Computed values

With DFT-r2SCAN, we obtain for Ge substituting for Ga in zinc-blende GaP [F-43m] (12.5% Ge) a theoretical widest DOS gap near the Fermi level E_F of 0.806 eV and a theoretical HOMO-LUMO energy gap ΔE_HL of 0.000 eV. Experiment gives undoped GaP (cubic, F-43m) a band gap of 2.26 eV (300 K). Calculations on Sn3GeO8 [Immm] with rSCAN yield a theoretical widest DOS gap near the Fermi level E_F of 1.631 eV and a theoretical HOMO-LUMO energy gap ΔE_HL of 1.631 eV. Calculations on a neutral vacancy on the Ge sublattice (V_Ge) in Si7Ge [Cm] (32-atom cell) with AM05 (remark: doubtful: the cell, or its vacuum, may be too small for this result) yield a theoretical widest DOS gap near the Fermi level E_F of 0.255 eV and a theoretical HOMO-LUMO energy gap ΔE_HL of 0.255 eV. With r²SCAN+rVV10, we obtain for Al-site Sn (Sn_Al) (site 7 of 8) in Al8Se5S3 [Pm] (1 in 16) a theoretical widest DOS gap near the Fermi level E_F of 1.259 eV and a theoretical HOMO-LUMO energy gap ΔE_HL of 0.000 eV. With HSE06@PBE, we obtain for 6H-SiC [P63mc] a theoretical widest DOS gap near the Fermi level E_F of 2.934 eV and a theoretical HOMO-LUMO energy gap ΔE_HL of 2.934 eV. Experiment gives it a band gap of 3.0 eV (6H, 300 K). With DFT-HSE06, we obtain for AlInN2 [P3m1] a theoretical widest DOS gap near the Fermi level E_F of 1.743 eV and a theoretical HOMO-LUMO energy gap ΔE_HL of 1.743 eV. In experiments on Al0.5In0.5N (alloy, wurtzite, P63mc), the optical gap is 2.56 eV (film, sputtered on sapphire, degenerate n-type 10^20-10^21 cm-3, Burstein-Moss shifted). Calculations on a neutral vacancy on the O sublattice (V_O) in PbSiO3 [Pm-3m] (40-atom cell) with DFT-PBEsol yield a theoretical widest DOS gap near the Fermi level E_F of 0.809 eV and a theoretical HOMO-LUMO energy gap ΔE_HL of 0.809 eV. With DFT-PBEsol, we obtain for a neutral Sr-on-Ba antisite (Sr_Ba) (site 1 of 2) in Ti3SrBa2O9 [Amm2] (30-atom cell) a theoretical widest DOS gap near the Fermi level E_F of 1.988 eV and a theoretical HOMO-LUMO energy gap ΔE_HL of 1.988 eV. With HSE06@PBE, we obtain for N-site C (C_N) in Ge3N4 [I-43d] (1 in 16) a theoretical widest DOS gap near the Fermi level E_F of 2.176 eV, a theoretical HOMO-LUMO energy gap ΔE_HL of 2.176 eV, a net spin magnetisation per cell of 1 μB and a maximum site-projected spin moment of 0.235 μB. Calculations on 2H-CuGaO2 [P63/mmc] with HSE06+D3(BJ)-ATM yield a theoretical widest DOS gap near the Fermi level E_F of 2.285 eV and a theoretical HOMO-LUMO energy gap ΔE_HL of 2.285 eV. When CuGaO2 (phase not stated) is measured, the optical gap is 3.6 eV (direct absorption edge, at F and L points). With DFT-HSE06, we obtain for low quartz (SiO2) a theoretical widest DOS gap near the Fermi level E_F of 7.670 eV and a theoretical HOMO-LUMO energy gap ΔE_HL of 7.670 eV. Experiment gives it a band gap of 9.0 eV (quartz, approximate). With DFT-PBEsol, we obtain for a neutral La vacancy in LaCuOS [P4/nmm] (32-atom cell) a theoretical widest DOS gap near the Fermi level E_F of 2.069 eV and a theoretical HOMO-LUMO energy gap ΔE_HL of 0.000 eV. Experiment gives undoped LaCuOS (tetragonal, P4/nmm) a band gap of 3.14 eV (direct). With mBJ, we obtain for Ga-site Sn (Sn_Ga) (site 2 of 4) in AlGa2Sb3 [Pm] (1 in 8) a theoretical widest DOS gap near the Fermi level E_F of 0.578 eV and a theoretical HOMO-LUMO energy gap ΔE_HL of 0.000 eV. With HSE06@PBE, we obtain for Hf2SrBaO6 [Cmmm] a theoretical widest DOS gap near the Fermi level E_F of 5.389 eV and a theoretical HOMO-LUMO energy gap ΔE_HL of 5.389 eV. With DFT-r2SCAN, we obtain for AlScO3 [R32] a theoretical widest DOS gap near the Fermi level E_F of 5.024 eV and a theoretical HOMO-LUMO energy gap ΔE_HL of 5.024 eV. Calculations on Al3P2As [P3m1] with DFT-HSE06 yield a theoretical widest DOS gap near the Fermi level E_F of 2.266 eV and a theoretical HOMO-LUMO energy gap ΔE_HL of 2.266 eV.